DFT results

Mg3ZnO4 (C2/m), (010) surface, 6.0 Å film / PET-OMAD-S+D3(BJ) (machine-learned potential) / surface formation energy: 2.56 J/m²
Mg1 O2 Zn1(11-20) surface (R3m, #160), film thickness 6.5 Å / rigid-ion Morse (force field) / surface formation energy: 1.28 J/m²
Mg2SO (P4/mmm), (110) surface, 9.7 Å film / MACE-MPA-0 (machine-learned potential) / surface formation energy: -0.16 J/m²
Nb1 O4 Ti1(010) surface (Cmmm, #65), film thickness 10.1 Å / GGA-PBEsol / surface formation energy: 0.61 J/m²
Cd2 Cl1 P1(11-20) surface (R3m, #160), film thickness 4.3 Å / MACE-MPA-0 (machine-learned potential) / surface formation energy: 0.14 J/m²
GaAlP2 (R3m), (11-20) surface, 7.8 Å film / PET-OMat-S (machine-learned potential) / surface formation energy: 0.82 J/m²
As4 Ga5 P1(11-20) surface (R3m, #160), film thickness 4.0 Å / r2SCAN+D3(BJ)-ATM (remark: doubtful: it includes the strain energy of another functional's geometry) / surface formation energy: 0.67 J/m²
TiVGe2Si2 (C2), (100) surface, 4.2 Å film / LDA (remark: doubtful: it includes the strain energy of another functional's geometry) / surface formation energy: 1.70 J/m²
Cl1 H1 K2(11-20) surface (R-3m, #166), film thickness 4.3 Å / vdW-DF2 (remark: doubtful: it includes the strain energy of another functional's geometry) / surface formation energy: 0.31 J/m²
HfTi2 (C2/m), (100) surface, 9.7 Å film / GGA-PBEsol / surface formation energy: 1.80 J/m²
S1 Se1 Sn1(110) surface (Imma, #74), film thickness 10.8 Å / LDA (remark: doubtful: it includes the strain energy of another functional's geometry) / surface formation energy: 0.43 J/m²
Fe(111) surface (Fm-3m, #225), film thickness 7.9 Å / CHGNet 0.3.0 (machine-learned potential) / surface formation energy: 1.29 J/m² [expt.: Fe (phase not stated): mean surface energy 2.08 J/m² (at melting point)]
PbBi (Fm-3m), (001) surface, 6.4 Å film / WC (remark: doubtful: it includes the strain energy of another functional's geometry) / surface formation energy: 0.20 J/m²
Hf1 O1 S1(001) surface (P213, #198), film thickness 8.4 Å / GGA-PBE (remark: doubtful: it includes the strain energy of another functional's geometry) / surface formation energy: 1.44 J/m²
S4 Sn1 Ti1(110) surface (Imma, #74), film thickness 10.0 Å / revTPSS (remark: doubtful: it includes the strain energy of another functional's geometry) / surface formation energy: 0.30 J/m²
Co1 Fe1(110) surface (Pm-3m, #221), film thickness 11.9 Å / GGA-PBEsol / surface formation energy: 2.62 J/m²
C49 TiSi2 (Cmcm), (100) surface, 5.3 Å film / RPBE (remark: doubtful: it includes the strain energy of another functional's geometry) / surface formation energy: 1.90 J/m²
Ni4 Pd1(001) surface (C2/m, #12), film thickness 10.6 Å / PET-OMat-S (machine-learned potential) / surface formation energy: 2.45 J/m²
Cd1 Hg2 Mg2 S5(100) surface (I-4m2, #119), film thickness 4.1 Å / LDA (remark: doubtful: the cells may differ in a second way, such as a distortion that only some of them made, so their differences needn't come from the stated change) / surface formation energy: 0.45 J/m²
Ni1 Si2 Ti1(100) surface (Pmn21, #31), film thickness 5.7 Å / GGA-PBEsol / surface formation energy: 1.68 J/m²
In1 Li3(110) surface (Fm-3m, #225), film thickness 4.7 Å / RPBE (remark: doubtful: it includes the strain energy of another functional's geometry) / surface formation energy: 0.50 J/m²
antifluorite Mg2Si(110) surface, film thickness 9.0 Å / GGA-PBE / surface formation energy: 0.78 J/m²
L12 TaCo3 (Pm-3m), (111) surface, 8.3 Å film / LDA (VWN) (remark: doubtful: it includes the strain energy of another functional's geometry) / surface formation energy: 3.26 J/m²
As2 B6 N3 P1(10-10) surface (P31m, #157), film thickness 8.9 Å / PET-MAD-S 1.6 (machine-learned potential) / surface formation energy: -0.88 J/m²
epsilon-Cu3Sb(100) surface, film thickness 8.6 Å / GGA-PBE / surface formation energy: 0.73 J/m²
PtPdZn2 (Pmmm), (110) surface, 6.6 Å film / GGA-PBE (remark: doubtful: it includes the strain energy of another functional's geometry) / surface formation energy: 1.13 J/m²
hcp Tc (P63/mmc), (10-10) surface, 11.8 Å film / rev-vdW-DF2 (remark: doubtful: it includes the strain energy of another functional's geometry) / surface formation energy: 2.86 J/m²
Pb5 Se6 Sn1(010) surface (C2/m, #12), film thickness 12.9 Å / PBE+rVV10L (remark: doubtful: it includes the strain energy of another functional's geometry) / surface formation energy: 0.45 J/m²
HfSnO4 (Cmmm), (010) surface, 6.9 Å film / GGA-PBE / surface formation energy: 0.92 J/m²
alpha-Co(0001) surface, film thickness 10.1 Å / MACE-MPA-0 (machine-learned potential) / surface formation energy: 2.27 J/m² [expt.: Co (β (HCP), P63/mmc): mean surface energy 2.1 J/m²]
In3P2As (P3m1), (11-20) surface, 6.2 Å film / MACE-MPA-0+D3(BJ) (machine-learned potential) / surface formation energy: 0.73 J/m²
fluorite-type PtAl2 (Fm-3m), (111) surface, 6.8 Å film / SevenNet-l3i5 (machine-learned potential) / surface formation energy: 1.03 J/m²